EV93 predicts that GaAlIn₂Te₆ [#1] (remark: doubtful) has a one-third of the trace of the high-frequency dielectric tensor of 9.543 and an orientationally averaged refractive index in the long-wavelength limit of 3.089. PBEsol predicts that BeHgZnS3 [Imm2] (+0.75% biaxial strain in the (100) plane) (remark: doubtful) has a one-third of the trace of the high-frequency dielectric tensor of 7.090 and an orientationally averaged refractive index in the long-wavelength limit of 2.663. AK13 predicts that Mg2GaPN4 [Pmn21] (+1.6% biaxial strain in the (001) plane, other dimensions held) has a one-third of the trace of the high-frequency dielectric tensor of 4.140 and an orientationally averaged refractive index in the long-wavelength limit of 2.035. r2SCAN gives BaBeGeO4 [Cm] (on the lattice of BaBeSiO4) a one-third of the trace of the high-frequency dielectric tensor of 3.047 and an orientationally averaged refractive index in the long-wavelength limit of 1.746.